First-principles data

According to optB88-vdW//rev-vdW-DF2, the RhSi(011) surface reaction cyclo[CH(SiH3)CHCHCHCH]* → cyclo[CH(SiH2)CHCHCHCH]* + H* (MnP-type phase, silicon termination, unit cell with b < a < c) (remark: the same calculation in rev-vdW-DF2 missed its lab check; a pose with a barely broken bond is lower; the barrier may be too low, as DFT didn't follow the whole path; it probably has a faster way to split) has a forward activation barrier from the adsorbed reactant of 0.12 eV.

At the LAK on r²SCAN geometries level, an O atom (bonded to 2 In, 1 Ga and 1 Zn at 1.89 to 2.28 Å) in a-InGaZnO (In:Ga:Zn = 5:1:6) (defect-free quenched configuration #3) (remark: such values missed their lab check; a learned potential made the glass) shows a C_Q (e²qQ/h) of ¹⁷O of 2.93 MHz.

At the RPBE//rev-vdW-DF2 level, the CF2O adsorbate on Rh(211) (remark: the same calculation in rev-vdW-DF2 missed its lab check; some starts fell apart, so it may be short-lived) shows an Ead (negative = bound) of -0.04 eV and an E_form using H2O, CH4, HF and H2 gases as references of 2.95 eV.

According to HSE06, Mg on C's site in C (space group Fd-3m) (charge -1, spin 1/2, about C3v symmetry) has a summed spin population Σρ(C) of 0.94 electrons and a summed spin population Σρ(Mg) of 0.06 electrons.

At the r²SCAN+rVV10 level, the reaction Sr* + F* + Hacnac(g) → Sr(acnac)* + HF(g) (acnac = 4-iminopent-2-en-2-olate) at a top Sr atom (originally bonded to 7 F) on SrF2(111) (1.29 nm² cell) (remark: not checked against measurements) shows a ΔE of ligand uptake of 0.92 eV.

According to r²SCAN+rVV10, the reaction Zr-O + H2 → Zr-H + H-O of one molecule with one Zr-O bond in amorphous ZrO2 (at one 2.01 Å bond picked for a low transition state, with the attacked Zr bonded to 7 O, and the leaving O to 2 Zr at an angle of 150° to the bond) (remark: a learned potential made the glass) has a zero-point energy correction to the pre-reaction complex energy (relative to the free gas and the empty glass) of 0.12 eV.

At the r2SCAN level, a Ga atom (bonded to 4 O; 3.95 Å from the defect) at an O vacancy holding two H (charge +2; as one H on metal and a hydroxyl; the missing O was bonded to 1 In and 3 Zn; nearest metals Zn at 1.7 Å, Zn at 2.2 Å, Zn at 2.2 Å, In at 2.5 Å and Zn at 3.0 Å) in a-InGaZnO (In:Ga:Zn = 2:1:3) (remark: not checked against measurements; a learned potential made the glass; without the cell's charged background, about 0.2 eV higher per unit of positive charge; with the core hole its sign may differ) shows an initial-state Ga 1s core-level shift (CLS) from the mean Ga binding energy in the defect-free film of 0.30 eV and a Ga 1s binding energy shift without final-state effects, relative to the same atom in the absence of the defect of -0.03 eV.

At the B2GP-PLYP-D3(BJ)//ωB97X-D3(BJ) level, gaseous Ni(allyl) (name: (allyl)nickel) (remark: not checked against measurements) shows a vertical ionization energy of 6.99 eV, an adiabatic ionization energy of 6.29 eV, an electron affinity (vertical) of 0.67 eV, an EA_ad of 0.69 eV and a vertical detachment energy (VDE) of the anion of 0.76 eV.

At the RPBE//r²SCAN+rVV10 level, the reaction Ru(dmbd)(CO)3 → Ru(dmbd)(CO)2* + CO (neutral ligand's displacement; dmbd = 2,3-dimethylbutadiene) on hydroxylated α-Al2O3(0001), with 15.3 bridging OH per nm² (1.37 nm² cell) (remark: not checked against measurements) shows a reactant adsorption energy (negative if bound) of 0.29 eV, an E_rxn (separated products vs. separated reactants) of 1.74 eV, a reaction energy ΔE, separated reactants → separated products, at the most favorable site found of 1.72 eV, a reaction energy to the adsorbed product state, referenced to the separated reactants, before desorption of 1.83 eV and a product desorption energy of -0.09 eV.

At the PBEsol level, Al(111)-supported Pt3 cluster (non-reacted adsorption configuration) (remark: the same calculation in r2SCAN+rVV10 missed its lab check) shows an energy of the heaped or upright form less the flat-lying form of 2.82 eV.

At the r²SCAN+rVV10 level, wurtzite AlN alloyed with Zn and Si at 8.33% and 8.33% of the cation sites, respectively ((0001) film biaxially strained by +3%, one Al40Zn4Si4N48 SQS, P reversal in 48 f.u., lowest path found, path unconstrained) (remark: not checked against measurements) shows a polarization switching barrier of 78.2 meV per formula unit.

According to r²SCAN on r²SCAN+rVV10 geometries, the adsorbed product of the step H2O → OH* + H* (H2O dissociates at a bond to H) on 0.5 ML O(3-fold hollow)/Mo(110)-(2×1) (adsorbate coverage of 0.89 per nm²) (remark: the product may have lower forms) has an adsorbate-modified work function of 4.84 eV.

According to PBEsol + transition-state theory with r²SCAN vibrations, interstitial Al in ZrAl (space group Cmcm) (remark: the same calculation in r2SCAN missed its lab check on diffusion in compounds) has a log10(D_defect,a / cm² s⁻¹) at 300 °C of -5.2.

At the r²SCAN+rVV10 level, a (111) superlattice of rock-salt MgO and BeO (1 and 1 cation planes in turn, stress-free, space group R32) (remark: not checked against measurements; the rock-salt cell is probably only metastable; the structure is a saddle, not a minimum) shows an oxygen character of the valence-band-edge states of 0.97, an oxygen character of the conduction-band-edge states of 0.48, a beryllium character of the conduction-band-edge states of 0.32 and a magnesium character of the conduction-band-edge states of 0.21.

At the LDA level, the 8-formula-unit BaZrO3 perovskite supercell with 1 Ca substituted for Ba (stress-free, space group Pm, pseudocubic axes a ≤ b ≤ c) (remark: the same calculation in r2SCAN+rVV10 missed its lab check; the cell is polar, so this may be a frozen ferroelectric's response) shows an ω_soft (E ∥ a) of 124 1/cm, a soft TO mode frequency for E ∥ b of 211 1/cm, a soft-mode frequency ωs in the c direction of 211 1/cm, a relative contribution of the soft mode to the lattice dielectric constant along a of 0.13, a proportion of the ionic dielectric response along b arising from the soft phonon of 0.18 and a fractional soft-mode contribution to ε_ion along c of 0.12.

At the CCSD(T)//ωB97X-D3(BJ) level, the reaction CF3OCHF2(g) → CHF2O(g) + CF3(g) (parent molecule: difluoromethyl trifluoromethyl ether) (remark: not checked against measurements) shows a bond dissociation energy D_0 of 4.51 eV.